Computed values

Calculations on monoclinic SSe₂Zn₃ (space group Cc) with r2SCAN meta-GGA yield a lattice thermal conductivity along the a axis at room temperature from the Boltzmann transport equation with r2SCAN of 15.48 W m-1 K-1, a r2SCAN lattice thermal conductivity κL in the b direction at room temperature from the phonon Boltzmann equation of 13.82 W m-1 K-1, a c-axis phonon thermal conductivity κph at room temperature (Boltzmann transport equation, r²SCAN meta-GGA) of 15.19 W m-1 K-1, a r2SCAN BTE mean free path Λ50 at 50% thermal conductivity accumulation at room temperature of 224.9 nm, an isotope-pure κph at room temperature, averaged over directions (BTE, r2SCAN) of 15.26 W m-1 K-1 and a Γ_4ph/Γ_total of heat-carrying phonons at room temperature (r2SCAN, BTE) of 12.9 %. Calculations on SmVO4 (space group I41/amd) with r2SCAN meta-GGA yield a lattice thermal conductivity along the a axis at room temperature from the Boltzmann transport equation with r2SCAN of 8.14 W m-1 K-1, a r2SCAN lattice thermal conductivity κL in the b direction at room temperature from the phonon Boltzmann equation of 8.14 W m-1 K-1, a c-axis phonon thermal conductivity κph at room temperature (Boltzmann transport equation, r²SCAN meta-GGA) of 10.39 W m-1 K-1, a r2SCAN BTE mean free path Λ50 at 50% thermal conductivity accumulation at room temperature of 42.9 nm, an isotope-pure κph at room temperature, averaged over directions (BTE, r2SCAN) of 8.98 W m-1 K-1 and a Γ_4ph/Γ_total of heat-carrying phonons at room temperature (r2SCAN, BTE) of 6.9 %. Calculations on Pb2TeO5 (space group C2/c) with r2SCAN meta-GGA yield a lattice thermal conductivity along the a axis at room temperature from the Boltzmann transport equation with r2SCAN of 1.25 W m-1 K-1, a r2SCAN lattice thermal conductivity κL in the b direction at room temperature from the phonon Boltzmann equation of 1.25 W m-1 K-1, a c-axis phonon thermal conductivity κph at room temperature (Boltzmann transport equation, r²SCAN meta-GGA) of 1.93 W m-1 K-1, a r2SCAN BTE mean free path Λ50 at 50% thermal conductivity accumulation at room temperature of 3.1 nm, an isotope-pure κph at room temperature, averaged over directions (BTE, r2SCAN) of 1.41 W m-1 K-1 and a Γ_4ph/Γ_total of heat-carrying phonons at room temperature (r2SCAN, BTE) of 16.2 %. Calculations on orthorhombic magnesium cadmium sulfide (MgCd₂S₃) (space group Imm2) with r2SCAN+rVV10 yield a lattice thermal conductivity along the a axis at room temperature from the Boltzmann transport equation with r2SCAN of 10.11 W m-1 K-1, a r2SCAN lattice thermal conductivity κL in the b direction at room temperature from the phonon Boltzmann equation of 6.75 W m-1 K-1, a c-axis phonon thermal conductivity κph at room temperature (Boltzmann transport equation, r²SCAN meta-GGA) of 7.84 W m-1 K-1, a r2SCAN BTE mean free path Λ50 at 50% thermal conductivity accumulation at room temperature of 135.9 nm, an isotope-pure κph at room temperature, averaged over directions (BTE, r2SCAN) of 8.46 W m-1 K-1 and a Γ_4ph/Γ_total of heat-carrying phonons at room temperature (r2SCAN, BTE) of 20.2 %. Calculations on Sr3CaO4 (space group I4/mmm) with r2SCAN meta-GGA yield a lattice thermal conductivity along the a axis at room temperature from the Boltzmann transport equation with r2SCAN of 6.68 W m-1 K-1, a r2SCAN lattice thermal conductivity κL in the b direction at room temperature from the phonon Boltzmann equation of 6.68 W m-1 K-1, a c-axis phonon thermal conductivity κph at room temperature (Boltzmann transport equation, r²SCAN meta-GGA) of 6.31 W m-1 K-1, a r2SCAN BTE mean free path Λ50 at 50% thermal conductivity accumulation at room temperature of 157.1 nm, an isotope-pure κph at room temperature, averaged over directions (BTE, r2SCAN) of 6.56 W m-1 K-1 and a Γ_4ph/Γ_total of heat-carrying phonons at room temperature (r2SCAN, BTE) of 15.5 %. With r2SCAN meta-GGA, we obtain for Ag2FeSnS4 (space group I-4) (remark: without scattering by spins) a lattice thermal conductivity along the a axis at room temperature from the Boltzmann transport equation with r2SCAN of 1.03 W m-1 K-1, a r2SCAN lattice thermal conductivity κL in the b direction at room temperature from the phonon Boltzmann equation of 1.03 W m-1 K-1, a c-axis phonon thermal conductivity κph at room temperature (Boltzmann transport equation, r²SCAN meta-GGA) of 1.02 W m-1 K-1, an isotope-pure κph at room temperature, averaged over directions (BTE, r2SCAN) of 1.03 W m-1 K-1 and a r2SCAN Boltzmann-transport lattice thermal conductivity κl along the best-conducting direction at room temperature of 1.03 W m-1 K-1. With r2SCAN meta-GGA, we obtain for Ga3O3N (space group R-3m) a lattice thermal conductivity along the a axis at room temperature from the Boltzmann transport equation with r2SCAN of 15.08 W m-1 K-1, a r2SCAN lattice thermal conductivity κL in the b direction at room temperature from the phonon Boltzmann equation of 15.08 W m-1 K-1, a c-axis phonon thermal conductivity κph at room temperature (Boltzmann transport equation, r²SCAN meta-GGA) of 15.62 W m-1 K-1, a r2SCAN BTE mean free path Λ50 at 50% thermal conductivity accumulation at room temperature of 124.2 nm, an isotope-pure κph at room temperature, averaged over directions (BTE, r2SCAN) of 15.39 W m-1 K-1 and a Γ_4ph/Γ_total of heat-carrying phonons at room temperature (r2SCAN, BTE) of 8.8 %. Calculations on rhombohedral AlAsCdSe (space group R3m) with r2SCAN+rVV10 yield a lattice thermal conductivity along the a axis at room temperature from the Boltzmann transport equation with r2SCAN of 12.53 W m-1 K-1, a r2SCAN lattice thermal conductivity κL in the b direction at room temperature from the phonon Boltzmann equation of 12.53 W m-1 K-1, a c-axis phonon thermal conductivity κph at room temperature (Boltzmann transport equation, r²SCAN meta-GGA) of 9.02 W m-1 K-1, a r2SCAN BTE mean free path Λ50 at 50% thermal conductivity accumulation at room temperature of 52.4 nm, an isotope-pure κph at room temperature, averaged over directions (BTE, r2SCAN) of 11.59 W m-1 K-1 and a Γ_4ph/Γ_total of heat-carrying phonons at room temperature (r2SCAN, BTE) of 17.9 %. With r2SCAN meta-GGA, we obtain for monoclinic As₃Mg₂PSi₂ (space group C2) a lattice thermal conductivity along the a axis at room temperature from the Boltzmann transport equation with r2SCAN of 18.01 W m-1 K-1, a r2SCAN lattice thermal conductivity κL in the b direction at room temperature from the phonon Boltzmann equation of 17.03 W m-1 K-1, a c-axis phonon thermal conductivity κph at room temperature (Boltzmann transport equation, r²SCAN meta-GGA) of 17.70 W m-1 K-1, a r2SCAN BTE mean free path Λ50 at 50% thermal conductivity accumulation at room temperature of 219.7 nm, an isotope-pure κph at room temperature, averaged over directions (BTE, r2SCAN) of 17.84 W m-1 K-1 and a Γ_4ph/Γ_total of heat-carrying phonons at room temperature (r2SCAN, BTE) of 8.0 %. Calculations on tetragonal magnesium beryllium tin arsenide (MgBeSn₂As₄) (space group I4̄) with r2SCAN+rVV10 yield a lattice thermal conductivity along the a axis at room temperature from the Boltzmann transport equation with r2SCAN of 16.46 W m-1 K-1, a r2SCAN lattice thermal conductivity κL in the b direction at room temperature from the phonon Boltzmann equation of 16.46 W m-1 K-1, a c-axis phonon thermal conductivity κph at room temperature (Boltzmann transport equation, r²SCAN meta-GGA) of 14.95 W m-1 K-1, a r2SCAN BTE mean free path Λ50 at 50% thermal conductivity accumulation at room temperature of 209.5 nm, an isotope-pure κph at room temperature, averaged over directions (BTE, r2SCAN) of 16.57 W m-1 K-1 and a Γ_4ph/Γ_total of heat-carrying phonons at room temperature (r2SCAN, BTE) of 9.0 %. Calculations on triclinic titanium tin oxide (TiSn₄O₁₀) (space group P1̄) with r2SCAN meta-GGA yield a lattice thermal conductivity along the a axis at room temperature from the Boltzmann transport equation with r2SCAN of 17.73 W m-1 K-1, a r2SCAN lattice thermal conductivity κL in the b direction at room temperature from the phonon Boltzmann equation of 19.89 W m-1 K-1, a c-axis phonon thermal conductivity κph at room temperature (Boltzmann transport equation, r²SCAN meta-GGA) of 19.61 W m-1 K-1, a r2SCAN BTE mean free path Λ50 at 50% thermal conductivity accumulation at room temperature of 81.3 nm, an isotope-pure κph at room temperature, averaged over directions (BTE, r2SCAN) of 19.76 W m-1 K-1 and a Γ_4ph/Γ_total of heat-carrying phonons at room temperature (r2SCAN, BTE) of 3.6 %. With r2SCAN+D4, we obtain for monoclinic bismuth scandium sulfide (BiScS₃) (space group P2₁/m) a lattice thermal conductivity along the a axis at room temperature from the Boltzmann transport equation with r2SCAN of 5.31 W m-1 K-1, a r2SCAN lattice thermal conductivity κL in the b direction at room temperature from the phonon Boltzmann equation of 6.84 W m-1 K-1, a c-axis phonon thermal conductivity κph at room temperature (Boltzmann transport equation, r²SCAN meta-GGA) of 1.24 W m-1 K-1, a Γ_4ph/Γ_total of heat-carrying phonons at room temperature (r2SCAN, BTE) of 4.3 %, a r2SCAN BTE mean free path Λ50 at 50% thermal conductivity accumulation at room temperature of 95.7 nm and an isotope-pure κph at room temperature, averaged over directions (BTE, r2SCAN) of 4.47 W m-1 K-1. Calculations on tetragonal ordered Mg₀.₅Zn₀.₅S (space group P4̄m2) with r2SCAN meta-GGA yield a lattice thermal conductivity along the a axis at room temperature from the Boltzmann transport equation with r2SCAN of 18.90 W m-1 K-1, a r2SCAN lattice thermal conductivity κL in the b direction at room temperature from the phonon Boltzmann equation of 18.90 W m-1 K-1, a c-axis phonon thermal conductivity κph at room temperature (Boltzmann transport equation, r²SCAN meta-GGA) of 15.03 W m-1 K-1, a r2SCAN BTE mean free path Λ50 at 50% thermal conductivity accumulation at room temperature of 96.3 nm, an isotope-pure κph at room temperature, averaged over directions (BTE, r2SCAN) of 18.55 W m-1 K-1 and a Γ_4ph/Γ_total of heat-carrying phonons at room temperature (r2SCAN, BTE) of 9.7 %. Calculations on monoclinic copper zirconium selenide (Cu₂ZrSe₃) (space group C2/m) with r2SCAN meta-GGA yield a lattice thermal conductivity along the a axis at room temperature from the Boltzmann transport equation with r2SCAN of 1.28 W m-1 K-1, a r2SCAN lattice thermal conductivity κL in the b direction at room temperature from the phonon Boltzmann equation of 1.77 W m-1 K-1, a c-axis phonon thermal conductivity κph at room temperature (Boltzmann transport equation, r²SCAN meta-GGA) of 0.97 W m-1 K-1, a r2SCAN BTE mean free path Λ50 at 50% thermal conductivity accumulation at room temperature of 32.5 nm, an isotope-pure κph at room temperature, averaged over directions (BTE, r2SCAN) of 1.37 W m-1 K-1 and a Γ_4ph/Γ_total of heat-carrying phonons at room temperature (r2SCAN, BTE) of 16.2 %. Calculations on monoclinic zirconium trisulphide (ZrS₃) (space group P2₁/m) with r2SCAN+rVV10 yield a lattice thermal conductivity along the a axis at room temperature from the Boltzmann transport equation with r2SCAN of 11.63 W m-1 K-1, a r2SCAN lattice thermal conductivity κL in the b direction at room temperature from the phonon Boltzmann equation of 23.22 W m-1 K-1, a c-axis phonon thermal conductivity κph at room temperature (Boltzmann transport equation, r²SCAN meta-GGA) of 1.94 W m-1 K-1, a r2SCAN BTE mean free path Λ50 at 50% thermal conductivity accumulation at room temperature of 66.6 nm, an isotope-pure κph at room temperature, averaged over directions (BTE, r2SCAN) of 12.42 W m-1 K-1 and a Γ_4ph/Γ_total of heat-carrying phonons at room temperature (r2SCAN, BTE) of 9.0 %. With r2SCAN+rVV10, we obtain for rhombohedral HgInPSe (space group R3m) a lattice thermal conductivity along the a axis at room temperature from the Boltzmann transport equation with r2SCAN of 2.20 W m-1 K-1, a r2SCAN lattice thermal conductivity κL in the b direction at room temperature from the phonon Boltzmann equation of 2.20 W m-1 K-1, a c-axis phonon thermal conductivity κph at room temperature (Boltzmann transport equation, r²SCAN meta-GGA) of 1.13 W m-1 K-1, a r2SCAN BTE mean free path Λ50 at 50% thermal conductivity accumulation at room temperature of 12.9 nm, an isotope-pure κph at room temperature, averaged over directions (BTE, r2SCAN) of 1.85 W m-1 K-1 and a Γ_4ph/Γ_total of heat-carrying phonons at room temperature (r2SCAN, BTE) of 35.3 %. With r2SCAN meta-GGA, we obtain for CdGeN2 (space group Pna21) a lattice thermal conductivity along the a axis at room temperature from the Boltzmann transport equation with r2SCAN of 23.31 W m-1 K-1, a r2SCAN lattice thermal conductivity κL in the b direction at room temperature from the phonon Boltzmann equation of 27.22 W m-1 K-1, a c-axis phonon thermal conductivity κph at room temperature (Boltzmann transport equation, r²SCAN meta-GGA) of 27.40 W m-1 K-1, a r2SCAN BTE mean free path Λ50 at 50% thermal conductivity accumulation at room temperature of 489.0 nm, an isotope-pure κph at room temperature, averaged over directions (BTE, r2SCAN) of 26.85 W m-1 K-1 and a Γ_4ph/Γ_total of heat-carrying phonons at room temperature (r2SCAN, BTE) of 4.0 %. With r2SCAN+rVV10, we obtain for rhombohedral DySbTe₃ (space group R3m) a lattice thermal conductivity along the a axis at room temperature from the Boltzmann transport equation with r2SCAN of 2.95 W m-1 K-1, a r2SCAN lattice thermal conductivity κL in the b direction at room temperature from the phonon Boltzmann equation of 2.95 W m-1 K-1, a c-axis phonon thermal conductivity κph at room temperature (Boltzmann transport equation, r²SCAN meta-GGA) of 0.95 W m-1 K-1, a r2SCAN BTE mean free path Λ50 at 50% thermal conductivity accumulation at room temperature of 31.1 nm, an isotope-pure κph at room temperature, averaged over directions (BTE, r2SCAN) of 2.31 W m-1 K-1 and a Γ_4ph/Γ_total of heat-carrying phonons at room temperature (r2SCAN, BTE) of 6.7 %. Calculations on stannite-type CuInSe₄Zn₂ with r2SCAN meta-GGA yield a lattice thermal conductivity along the a axis at room temperature from the Boltzmann transport equation with r2SCAN of 8.24 W m-1 K-1, a r2SCAN lattice thermal conductivity κL in the b direction at room temperature from the phonon Boltzmann equation of 8.24 W m-1 K-1, a c-axis phonon thermal conductivity κph at room temperature (Boltzmann transport equation, r²SCAN meta-GGA) of 8.21 W m-1 K-1, a r2SCAN BTE mean free path Λ50 at 50% thermal conductivity accumulation at room temperature of 118.0 nm, an isotope-pure κph at room temperature, averaged over directions (BTE, r2SCAN) of 8.34 W m-1 K-1 and a Γ_4ph/Γ_total of heat-carrying phonons at room temperature (r2SCAN, BTE) of 14.8 %. With r2SCAN+rVV10, we obtain for Ag2MgSiTe4 (space group I-42m) a lattice thermal conductivity along the a axis at room temperature from the Boltzmann transport equation with r2SCAN of 1.09 W m-1 K-1, a r2SCAN lattice thermal conductivity κL in the b direction at room temperature from the phonon Boltzmann equation of 1.09 W m-1 K-1, a c-axis phonon thermal conductivity κph at room temperature (Boltzmann transport equation, r²SCAN meta-GGA) of 0.72 W m-1 K-1, a r2SCAN BTE mean free path Λ50 at 50% thermal conductivity accumulation at room temperature of 11.4 nm, an isotope-pure κph at room temperature, averaged over directions (BTE, r2SCAN) of 0.98 W m-1 K-1 and a Γ_4ph/Γ_total of heat-carrying phonons at room temperature (r2SCAN, BTE) of 28.6 %. Calculations on 2H-gallium monophosphide with r2SCAN+rVV10 yield a lattice thermal conductivity along the a axis at room temperature from the Boltzmann transport equation with r2SCAN of 114.10 W m-1 K-1, a r2SCAN lattice thermal conductivity κL in the b direction at room temperature from the phonon Boltzmann equation of 114.10 W m-1 K-1, a c-axis phonon thermal conductivity κph at room temperature (Boltzmann transport equation, r²SCAN meta-GGA) of 107.93 W m-1 K-1, a r2SCAN BTE mean free path Λ50 at 50% thermal conductivity accumulation at room temperature of 1056.2 nm, an isotope-pure κph at room temperature, averaged over directions (BTE, r2SCAN) of 123.82 W m-1 K-1 and a Γ_4ph/Γ_total of heat-carrying phonons at room temperature (r2SCAN, BTE) of 20.6 %. As measured, GaP (F-43m) has a thermal conductivity of 75.2 W/(m K) (300 K). As measured, GaP (cubic, F-43m) has a thermal conductivity of 0.77 W/(cm K) (300 K). Calculations on rhombohedral tricalcium uranate (Ca₃UO₆) (space group R3̄) with r2SCAN meta-GGA yield a lattice thermal conductivity along the a axis at room temperature from the Boltzmann transport equation with r2SCAN of 6.29 W m-1 K-1, a r2SCAN lattice thermal conductivity κL in the b direction at room temperature from the phonon Boltzmann equation of 6.29 W m-1 K-1, a c-axis phonon thermal conductivity κph at room temperature (Boltzmann transport equation, r²SCAN meta-GGA) of 6.00 W m-1 K-1, a r2SCAN BTE mean free path Λ50 at 50% thermal conductivity accumulation at room temperature of 55.1 nm, an isotope-pure κph at room temperature, averaged over directions (BTE, r2SCAN) of 6.21 W m-1 K-1 and a Γ_4ph/Γ_total of heat-carrying phonons at room temperature (r2SCAN, BTE) of 3.2 %. With r2SCAN+rVV10, we obtain for tetragonal yttrium tin selenide (Y₂SnSe) (space group I4₁/amd) (remark: without scattering by electrons; metallic, and in good metals electrons carry most of the heat; the lattice part leaves out scattering by electrons, so may be too high) a lattice thermal conductivity along the a axis at room temperature from the Boltzmann transport equation with r2SCAN of 15.57 W m-1 K-1, a r2SCAN lattice thermal conductivity κL in the b direction at room temperature from the phonon Boltzmann equation of 15.57 W m-1 K-1, a c-axis phonon thermal conductivity κph at room temperature (Boltzmann transport equation, r²SCAN meta-GGA) of 9.94 W m-1 K-1, an isotope-pure κph at room temperature, averaged over directions (BTE, r2SCAN) of 14.25 W m-1 K-1 and a r2SCAN Boltzmann-transport lattice thermal conductivity κl along the best-conducting direction at room temperature of 15.57 W m-1 K-1. Calculations on rhombohedral lutetium bismuth telluride (LuBiTe₃) (space group R3m) with r2SCAN+rVV10 yield a lattice thermal conductivity along the a axis at room temperature from the Boltzmann transport equation with r2SCAN of 2.87 W m-1 K-1, a r2SCAN lattice thermal conductivity κL in the b direction at room temperature from the phonon Boltzmann equation of 2.87 W m-1 K-1, a c-axis phonon thermal conductivity κph at room temperature (Boltzmann transport equation, r²SCAN meta-GGA) of 0.90 W m-1 K-1, a r2SCAN BTE mean free path Λ50 at 50% thermal conductivity accumulation at room temperature of 44.0 nm, an isotope-pure κph at room temperature, averaged over directions (BTE, r2SCAN) of 2.22 W m-1 K-1 and a Γ_4ph/Γ_total of heat-carrying phonons at room temperature (r2SCAN, BTE) of 7.0 %.